Simulation summary

| Crystal | System | Functional | Remark | Result |
|---|---|---|---|---|
| clean hexagonal La$_2$O$_3$(0001) after uptake of 7.5 HBr/nm² | reaction HBr(g) → HBr(surface, split or whole), 1.20 nm² surface cell | r2SCAN+rVV10 | not checked against measurements; a rebuilt layer, which a real surface needn't reach | cumulative average reaction energy up to this coverage, starting from zero -2.27 eV; mean energy of reaction for raising the coverage from 5.8 per nm² to this value -2.19 eV |
| Cu$_2$O(111) slab with 0.8 HBr per nm² adsorbed on its originally bare surface | reaction HBr(g) → HBr(surface, split or whole), 1.24 nm² surface cell | RPBE//r2SCAN+rVV10 | not checked against measurements; a rebuilt layer, which a real surface needn't reach; its electronic state is in doubt | cumulative average reaction energy up to this coverage, starting from zero -2.19 eV |
| Ge(110), with one H on each top Ge atom, after adsorbing 0.7 HCl per nm² | reaction HCl(g) → HCl(surface, split or whole), 1.36 nm² cell | r2SCAN+rVV10 | this method missed its lab check on metals; a rebuilt layer, which a real surface needn't reach | cumulative average reaction energy up to this coverage, starting from zero -0.17 eV |
| hydroxylated monoclinic ZrO$_2$($\bar{1}$11) with 4.5 μ-OH per nm², after adsorbing 0.8 HCl/nm² | reaction HCl(g) → HCl(surface, split or whole), 1.33 nm² surface cell | HSE06//r2SCAN+rVV10 | not checked against measurements; a rebuilt layer, which a real surface needn't reach | cumulative average reaction energy up to this coverage, starting from zero -1.65 eV |
| Br-covered Pd(111) at a coverage of 15.3 Br atoms/nm², starting from the clean surface | reaction HBr(g) → Br(surface) + 1/2 H2(g), 0.79 nm² surface cell | RPBE//r2SCAN+rVV10 | r2SCAN+rVV10 missed its lab check; a rebuilt layer, which a real surface needn't reach; its electronic state is in doubt; r2SCAN+rVV10's magnetism here may be an artefact | cumulative average reaction energy up to this coverage, starting from zero -0.09 eV |
| initially bare ZrN(100), after adsorbing 19.1 O per nm² | reaction H2O(g) → O(surface) + H2(g), 0.84 nm² cell | r2SCAN+rVV10 | not checked against measurements; a rebuilt layer, which a real surface needn't reach; the slab may be too thin | cumulative average reaction energy up to this coverage, starting from zero -1.22 eV |
| H-covered 4H-SiC(0001) face (H:Si = 1:1 in the top layer) after 9.2 H per nm² are replaced by Br | reaction H(surface) + HBr(g) → Br(surface) + H2(g), 0.98 nm² surface cell | rev-vdW-DF2//r2SCAN+rVV10 | r2SCAN+rVV10 missed its lab check on metals; a rebuilt layer, which a real surface needn't reach; on the hexagonally stacked one of this polytype's two terraces | cumulative average reaction energy up to this coverage, starting from zero -0.31 eV; mean energy of reaction for raising the coverage from 6.1 per nm² to this value 0.49 eV |
| half-monolayer (2×1)-O structure on W(110), with O in threefold-coordinated hollows, after adsorbing F at an areal density of 14.2 × 10¹⁴ cm⁻² | reaction HF(g) → F(surface) + 1/2 H2(g), 1.13 nm² surface cell | r2SCAN+rVV10 | this method missed its lab check; a rebuilt layer, which a real surface needn't reach | cumulative average reaction energy up to this coverage, starting from zero -0.81 eV |
| initially bare Ru(10-10), after adsorbing 4.4 S per nm² | reaction S(g) → S(surface), 0.92 nm² cell | RPBE//r2SCAN+rVV10 | r2SCAN+rVV10 missed its lab check; r2SCAN+rVV10's magnetism here may be an artefact | cumulative average reaction energy up to this coverage, starting from zero -5.33 eV |
| tetragonal SrTiO$_3$(001) with SrO termination, initially bare, after uptake of 2.5 HCl/nm² | reaction HCl(g) → HCl(surface, split or whole), 1.21 nm² surface cell | r2SCAN+rVV10 | not checked against measurements | cumulative average reaction energy up to this coverage, starting from zero -2.46 eV; mean energy of reaction for raising the coverage from 0.8 per nm² to this value -2.34 eV |
| GaN(0001) (0.75 ML NH$_2$ and 0.25 ML NH$_3$ filling the Ga top sites) + 3.8 HF adsorbed per nm² | reaction HF(g) → HF(surface, split or whole), 1.05 nm² surface cell | rev-vdW-DF2//r2SCAN+rVV10 | not checked against measurements; the polar slab has an unscreened field | cumulative average reaction energy up to this coverage, starting from zero -1.36 eV; mean energy of reaction for raising the coverage from 1.9 per nm² to this value -1.28 eV |
| F/Si(111), coverage 7.8 F nm⁻², adsorbed on the clean 2×2 adatom/rest-atom reconstruction | reaction F(g) → F(surface), 1.53 nm² surface cell | r2SCAN+rVV10 | this method missed its lab check on metals; a rebuilt layer, which a real surface needn't reach | cumulative average reaction energy up to this coverage, starting from zero -5.59 eV |
| Cl-covered Rh(111) at a coverage of 5.4 Cl atoms/nm², starting from the clean surface | reaction Cl(g) → Cl(surface), 0.75 nm² surface cell | r2SCAN+rVV10 | this method missed its lab check; r2SCAN+rVV10's magnetism here may be an artefact | cumulative average reaction energy up to this coverage, starting from zero -3.70 eV |
| otherwise bare (10$\bar{1}$0) surface of β-Si$_3$N$_4$ with 6.0 H adatoms per nm² | reaction 1/2 H2(g) → H(surface), 1.32 nm² surface cell | HSE06//r2SCAN+rVV10 | not checked against measurements; a rebuilt layer, which a real surface needn't reach | cumulative average reaction energy up to this coverage, starting from zero -1.67 eV; mean energy of reaction for raising the coverage from 4.5 per nm² to this value -1.50 eV |
| initially bare Mo(211), after adsorbing 2.1 Br per nm² | reaction HBr(g) → Br(surface) + 1/2 H2(g), 0.97 nm² cell | r2SCAN+rVV10 | this method missed its lab check; its electronic state is in doubt; r2SCAN+rVV10's magnetism here may be an artefact | cumulative average reaction energy up to this coverage, starting from zero -2.79 eV |
| initially bare Ir(100), after adsorbing 6.8 Cl per nm² | reaction Cl(g) → Cl(surface), 1.18 nm² cell | RPBE//r2SCAN+rVV10 | r2SCAN+rVV10 missed its lab check | cumulative average reaction energy up to this coverage, starting from zero -2.83 eV |
| initially bare Nb(110), after adsorbing 9.8 F per nm² | reaction F(g) → F(surface), 0.92 nm² cell | r2SCAN+rVV10 | this method missed its lab check | cumulative average reaction energy up to this coverage, starting from zero -6.00 eV |
| initially bare Au(100), after adsorbing 0.7 Cl per nm² | reaction 1/2 Cl2(g) → Cl(surface), 1.34 nm² cell | r2SCAN+rVV10 | this method missed its lab check | cumulative average reaction energy up to this coverage, starting from zero -1.57 eV |
| rearranged form of bare C54-TiSi2(001), after adsorbing 0.6 S per nm² | reaction S(g) → S(surface), 1.57 nm² cell | RPBE//r2SCAN+rVV10 | not checked against measurements; a rebuilt layer, which a real surface needn't reach | cumulative average reaction energy up to this coverage, starting from zero -4.73 eV |
| initially bare InP(110), after adsorbing 5.4 I per nm² | reaction 1/2 I2(g) → I(surface), 1.47 nm² cell | RPBE//r2SCAN+rVV10 | r2SCAN+rVV10 missed its lab check on metals; a rebuilt layer, which a real surface needn't reach | cumulative average reaction energy up to this coverage, starting from zero -0.86 eV; mean energy of reaction for raising the coverage from 4.1 per nm² to this value -0.74 eV |